r²SCAN run on YPt2B [P6222], slab: large (remark: +4.41 eV and +4.62 eV on other faces) finished: r2SCAN-calculated ΔΔE_ads(C − O) = 4.68 eV